DFT results

[HSE06+D3] cubic C6N4 (space group #221) (remark: doubtful: two programs disagree under rVV10): total energy with respect to the P21/c structure = -370.8 meV atom⁻¹
[LDA] orthorhombic Cs2HfO3 (space group #64) (remark: doubtful: it includes the strain energy of another functional's geometry): total energy with respect to the P21/c structure = -25.84 meV atom⁻¹